[r2SCAN meta-GGA] In₄Ba (P1̄): mean Bader basin volume (Ba) = 28.8 Å³, mean Bader basin volume (In) = 30.2 Å³
[r2SCAN+U+rVV10] Pt₂NiF₁₁ (Ibam): mean Bader basin volume (Ni) = 9.6 Å³, mean Bader basin volume (Pt) = 11.7 Å³, mean Bader basin volume (F) = 13.0 Å³